Simulation summary

Task: estimate the r²SCAN result for AgInS4Si (I-4, No. 82) (evaluated at temperature T = 600 K).
Answer: lattice thermal conductivity 0.85 W/(m K), isotopically pure lattice thermal conductivity 0.86 W/(m K), lattice thermal conductivity in 100 nm grains 0.65 W/(m K), lattice thermal diffusivity 0.52 mm²/s, isochoric heat capacity 1.65 MJ/(m³ K) and heat capacity weighted anharmonic linewidth percent of frequency 6.7